Simulation summary

| compound | system | theory | remark | N-H bond distance [Å] | N-Si bond distance [Å] | substrate–adsorbate bond distance d(N–Zr) [Å] |
|---|---|---|---|---|---|---|
| Si3N4(0001) (β phase, NH2: 6.0 nm⁻², NH: 6.0 nm⁻²) | surface N atom (bonded to 2 H and Si, and to Zr of the adsorbate; 0.2 Å above the adsorbate-free surface's top heavy atom) beside the adsorbed product of the step N-H* + Zr(NEtMe)4 → N-Zr(NEtMe)3* + HNEtMe, surface coverage 0.67 nm⁻² | r2SCAN+rVV10 | the product may have lower forms | 1.02 | 1.76 | 2.72 |